First-principles data

| compound | space group | system | functional | remark | total magnetization of the cell [Bohr magnetons] | maximum local spin moment [Bohr magnetons] |
|---|---|---|---|---|---|---|
| AgBaSb | P6_3/mmc | nickel incorporated on the silver sublattice (Ni_Ag), 1 out of 8 | GGA-PBEsol | doubtful: the moment doesn't fit the electron count, so bands are partly filled on this k-mesh | 0.531 | 0.228 |